Calculated properties

We ran SevenNet-l3i5 (machine-learned potential) on Cl₂CuK (R3̄m) (under biaxial strain of +2% in the (0001) plane, other dimensions fixed) and found that its energy difference ΔE with respect to the unstrained lattice is 1.384 meV/atom and its half-trace of the in-plane stress tensor (compression negative) is 0.273 GPa.

When As₂Ga₃In₂Sb₃ (R3m) (+0.5% biaxial strain parallel to (101̄0)) is calculated with PET-OMAD-S (machine-learned potential), the energy difference ΔE with respect to the unstrained lattice is 0.383 meV/atom and the half-trace of the in-plane stress tensor (compression negative) is 0.445 GPa.

We ran DFT-LDA on CdCu₂S₂SiTe₂ (C2) (+2% axial strain in the [001] direction) and found that its energy difference ΔE with respect to the unstrained lattice is 1.435 meV/atom and its uniaxial stress (tension positive) is 1.052 GPa.

We ran PET-OMat-S (machine-learned potential) on ilmenite-type O₃TiZn (+1.2% biaxial strain parallel to (0001)) and found that its energy difference ΔE with respect to the unstrained lattice is 3.487 meV/atom and its half-trace of the in-plane stress tensor (compression negative) is 4.379 GPa.